* rutile SnO2, Fe in an interstitial position: the study of a defect (r²SCAN, against HSE06's band edges) defect's formation energy in mid-gap, under the growth that favours it -0.30 eV, interstitial's formation energy in mid-gap, from its element -0.38 eV
* HgCdSeS (space group R3m, rhombohedral), O in an interstitial position: the study of a defect (r²SCAN, against HSE06's band edges) defect's formation energy in mid-gap, under the growth that favours it 1.93 eV, interstitial's formation energy in mid-gap, from its element 0.04 eV